Computed values

| Compound | Symmetry | Functional | Remark | Result |
|---|---|---|---|---|
| C6H13Cl2NO | P-1, #2 | r2SCAN+rVV10 | - | elastic constant (C24) 0.2 GPa; elastic constant (C25) -1.3 GPa; elastic constant (C26) 1.6 GPa; elastic constant (C34) -2.9 GPa; elastic constant (C35) 0.5 GPa; elastic constant (C36) -0.9 GPa |
| MgNi4Al8 | I4/mmm, #139 | r2SCAN | - | elastic constant (C11) 267 GPa; elastic constant (C12) 75.8 GPa; elastic constant (C13) 60.8 GPa; elastic constant (C33) 251 GPa; elastic constant (C44) 62.0 GPa; elastic constant (C66) 71.4 GPa |
| TiNb2In | P4/mmm, #123 | r2SCAN | elastically unstable | elastic constant (C11) 151 GPa; elastic constant (C12) 199 GPa; elastic constant (C13) 89.9 GPa; elastic constant (C33) 247 GPa; elastic constant (C44) 70.2 GPa; elastic constant (C66) 114 GPa |
| CaRhSn | P4/nmm, #129 | r2SCAN | - | elastic constant (C11) 118 GPa; elastic constant (C12) 43.2 GPa; elastic constant (C13) 41.7 GPa; elastic constant (C33) 96.6 GPa; elastic constant (C44) 23.5 GPa; elastic constant (C66) 54.6 GPa |
| Ta5Ru6Ge | Immm, #71 | r2SCAN | - | elastic constant (C11) 388 GPa; elastic constant (C12) 189 GPa; elastic constant (C13) 223 GPa; elastic constant (C22) 400 GPa; elastic constant (C23) 209 GPa; elastic constant (C33) 377 GPa |
| Au3Zn | I41/acd, #142 | r2SCAN | - | elastic constant (C11) 170 GPa; elastic constant (C12) 122 GPa; elastic constant (C13) 133 GPa; elastic constant (C33) 187 GPa; elastic constant (C44) 45.0 GPa; elastic constant (C66) 28.2 GPa |
| antiperovskite Sm3TlC | - | r2SCAN | - | elastic constant (C11) 156 GPa; elastic constant (C12) 32.9 GPa; elastic constant (C44) 54.5 GPa |
| ScCo5 | F-43m, #216 | r2SCAN | - | elastic constant (C11) 211 GPa; elastic constant (C12) 144 GPa; elastic constant (C44) 95.4 GPa |
| Y5Bi3 | Pnma, #62 | r2SCAN+rVV10 | - | elastic constant (C11) 113 GPa; elastic constant (C12) 40.9 GPa; elastic constant (C13) 33.3 GPa; elastic constant (C22) 119 GPa; elastic constant (C23) 37.9 GPa; elastic constant (C33) 110 GPa |
| C4H6CdClN2O4P | P-1, #2 | r2SCAN+rVV10 | - | elastic constant (C24) 9.1 GPa; elastic constant (C25) 1.0 GPa; elastic constant (C26) -15.5 GPa; elastic constant (C34) -0.1 GPa; elastic constant (C35) 6.8 GPa; elastic constant (C36) 0.6 GPa |
| Ca4MgAl3 | Pbcm, #57 | r2SCAN | - | elastic constant (C11) 75.2 GPa; elastic constant (C12) 26.7 GPa; elastic constant (C13) 14.6 GPa; elastic constant (C22) 72.5 GPa; elastic constant (C23) 18.6 GPa; elastic constant (C33) 69.8 GPa |
| Ca2SiS4 (calcium thiosilicate) | Fddd, #70 | r2SCAN | - | elastic constant (C44) 13.5 GPa; elastic constant (C55) 20.7 GPa; elastic constant (C66) 20.5 GPa |
| Y2RhB10 | Pbam, #55 | r2SCAN | - | elastic constant (C44) 68.0 GPa; elastic constant (C55) 71.3 GPa; elastic constant (C66) 212 GPa |
| SrAgAu2Al2 | P-3m1, #164 | r2SCAN | - | elastic constant (C11) 154 GPa; elastic constant (C12) 65.4 GPa; elastic constant (C13) 39.9 GPa; elastic constant (C33) 100 GPa; elastic constant (C44) 30.3 GPa; elastic constant (C14) 0.9 GPa |
| C25H27N3O4 | P1 | r2SCAN+rVV10 | - | elastic constant (C45) 0.6 GPa; elastic constant (C46) -0.8 GPa; elastic constant (C56) 1.3 GPa |
| Pt2B | Fddd, #70 | r2SCAN | - | elastic constant (C44) 13.3 GPa; elastic constant (C55) 21.2 GPa; elastic constant (C66) 147 GPa |